Computed values

When Bi₃SbTe₆ (P2₁/m, #11) is calculated with r2SCAN+rVV10, the V/N is 35.6 A^3/atom.

We ran r²SCAN on the (100) surface of CaAuAl (Pnma) (ending in Ca over Al) and found that its surface energy per unit area is 1.08 J/m².